Calculated properties

cobalt nickel boride (Co$_{15}$Ni$_8$B$_6$) (space group Fm-3m) was studied in r2SCAN meta-GGA, where its formation energy from the elements equals -0.13 eV atom⁻¹.
As measured, YAlO3 (perovskite, Pnma) has a formation enthalpy of -1813.4 kJ/mol (298 K). Within r2SCAN meta-GGA, hexagonal YAlO3 (space group P63/mmc) is found to have a formation energy from the elements of -3.52 eV atom⁻¹.
ytterbium platinum silicide (YbPtSi) (space group Pnma) was studied in r2SCAN meta-GGA, where its formation energy from the elements equals -1.16 eV atom⁻¹.
Within r2SCAN+rVV10, PbSi$_2$O$_6$ (space group P4$_2$/mnm) is found to have a formation energy from the elements of -2.14 eV atom⁻¹.
Lu2CBr2 (space group R-3m) was studied in r2SCAN+rVV10, where its formation energy from the elements equals -1.55 eV atom⁻¹.
AgBiSCl$_2$ (space group Cmcm) was studied in vdW-DF3-opt2, where its formation energy from the elements equals -0.74 eV atom⁻¹.
Within r2SCAN+rVV10, TlGa(BO$_3$)$_2$ (space group R-3) is found to have a formation energy from the elements of -2.09 eV atom⁻¹.
BaBrCl (space group P4/nmm) was studied in r2SCAN meta-GGA, where its formation energy from the elements equals -2.74 eV atom⁻¹.
ZrGeSb (space group Pnma) was studied in DFT (PBEsol), where its formation energy from the elements equals -0.64 eV atom⁻¹.
scandium iridium boride (ScIrB$_4$) (space group Immm) was studied in r2SCAN meta-GGA, where its formation energy from the elements equals -0.35 eV atom⁻¹.
ErNi2Sn2 (space group P4/nmm, #129) was studied in r2SCAN meta-GGA, where its formation energy from the elements equals -0.46 eV atom⁻¹.
In the lab, HgF2 (Fm-3m) shows a formation enthalpy of -422.6 kJ/mol (fluorite (C1), 298.15 K). Within r2SCAN+rVV10, HgF2 (space group Fm-3m) is found to have a formation energy from the elements of -1.66 eV atom⁻¹.